{"compound": "H-passivated Si(100)-2×1 surface made up of H–Si–Si–H dimers", "system": "band of the rock of CH3 bonded to C (mixed with the rock of CH2 bonded to two C; twist of CH2 bonded to two C; one mode per cell) at the reacting site after the step Si-H* + Ru(EtCp)(dmpd) → Si-Ru(EtCp)* + Hdmpd (dmpd = 2,4-dimethylpentadienyl), computational cell 1.2 nm² in area", "method": "PBEsol", "remark": "not checked against measurements; the product may have lower forms", "infrared intensity (per cell, field normal to the surface) [km/mol]": 0.1}
{"compound": "amorphous HfO2 surface model (OH coverage = 6.7 nm⁻²)", "system": "band of the antisymmetric Mo-O stretch of O bonded to Hf and Mo (one mode per cell) at the reacting site after the step O-H* + MoO2Cl2 → O-MoO2Cl* + HCl, computational cell 1.2 nm² in area", "method": "PBEsol", "remark": "not checked against measurements; one small patch, and a learned potential made the glass; the product may have lower forms; rough, from few k-points", "infrared intensity (per cell, summed over both in-plane directions) [km/mol]": 560}
{"compound": "α-cristobalite SiO2(101) surface with 4.9 single silanol groups per nm²", "system": "band of the umbrella of CH3 bonded to Al (3 modes per cell) at the reacting site after the step O-SiMe3* + [AlMe2(OiPr)]2 → O-Al2Me3(OiPr)2* + SiMe4 (earlier: SiMe3(NMe2) binds at O-H and loses NMe2 as HNMe2), computational cell 1.6 nm² in area", "method": "PBEsol", "remark": "not checked against measurements; the product may have lower forms", "infrared intensity (per cell, field normal to the surface) [km/mol]": 110}
{"compound": "amorphous InGaZnO4 surface model (OH coverage = 6.9 nm⁻²)", "system": "band of the torsion of OH bonded to Sn (one mode per cell) at the reacting site after the step O-SnMe3* + H2O → O-SnMe2(OH)* + CH4 (earlier: SnMe4 binds at O-H and loses Me as CH4), computational cell 1.2 nm² in area", "method": "rev-vdW-DF2", "remark": "not checked against measurements; one small patch, and a learned potential made the glass; the product may have lower forms; less sure, as it couples to atoms that were held", "infrared intensity (per cell, field normal to the surface) [km/mol]": 6.2}
{"compound": "clean W(110)", "system": "band of the symmetric N-C stretch of CH3 bonded to N (one mode per cell) at the reacting site after the step SiMe3(NMe2) → SiMe3* + NMe2*, computational cell 1.1 nm² in area", "method": "PBEsol", "remark": "not checked against measurements; the product may have lower forms", "infrared intensity (per cell, field normal to the surface) [km/mol]": 4.5}
{"compound": "clean Rh(111)", "system": "band of the bend of CH bonded to two C and Rh (the 2nd highest in wavenumber of 6 such; one mode per cell) at the reacting site after the step RuCp2 → Ru(C5H5)* + C5H5*, computational cell 1.0 nm² in area", "method": "r2SCAN+rVV10", "remark": "not checked against measurements; the product may have lower forms", "infrared intensity (per cell, field normal to the surface) [km/mol]": 0.0}
{"compound": "clean Mo(110)", "system": "band of the Mo-B stretch of B bonded to two Cl and three Mo (mixed with the B-Cl stretch of Cl bonded to B and two Mo; one mode per cell) at the reacting site after the step BCl3 → BCl2* + Cl*, computational cell 1.1 nm² in area", "method": "rev-vdW-DF2", "remark": "not checked against measurements; the product may have lower forms", "infrared intensity (per cell, field normal to the surface) [km/mol]": 0.3}
{"compound": "β-Si3N4(0001) with 6.0 NH2 and 6.0 NH per nm²", "system": "band of the rock of CH3 bonded to N (mixed with the N-C stretch of CH2 bonded to C and N; rock of CH3 bonded to C; the higher in wavenumber of 2 such; one mode per cell) at the reacting site after the step N-Hf(NH2)(NEtMe)2* + NH3 → N-Hf(NH2)2(NEtMe)* + HNEtMe (earlier: Hf(NEtMe)4 binds at N-H and loses NEtMe as HNEtMe, then NH3 replaces the grafted group's NEtMe with NH2, releasing HNEtMe), 1.5 nm² cell", "method": "rev-vdW-DF2", "remark": "not checked against measurements; the product may have lower forms", "infrared intensity (per cell, field normal to the surface) [km/mol]": 8.4}
{"compound": "clean Ir(111)", "system": "band of the Zn-C stretch of CH2 bonded to C and Zn (one mode per cell) at the reacting site after the step ZnEt2 → ZnEt* + Et*, computational cell 1.0 nm² in area", "method": "r2SCAN+rVV10", "remark": "not checked against measurements; noisy force constants; the product may have lower forms", "infrared intensity (per cell, field normal to the surface) [km/mol]": 3.1}
{"compound": "AlN(10-10), with one NH2 on each top Al and one H on each top N", "system": "band of the bend of NH bonded to three Al (the highest in wavenumber of 3 such; one mode per cell) at the reacting site after the step N-H* + N-Hf(NH2)3* → (N)2Hf(NH2)2* + NH3 (earlier: HfCl4 binds at N-H and loses Cl as HCl, then NH3 replaces the grafted group's Cl with NH2, releasing HCl (three times)), 0.9 nm² cell", "method": "PBEsol", "remark": "not checked against measurements; the product may have lower forms; rough, from few k-points", "infrared intensity (per cell, summed over both in-plane directions) [km/mol]": 53}